First-principles data

When the CsPtF6(11-20) surface (R-3m, #166) (8.0 Å thin film) is calculated with r²SCAN, the density of states within about 0.2 eV of the Fermi energy is 1.786 states/eV per atom.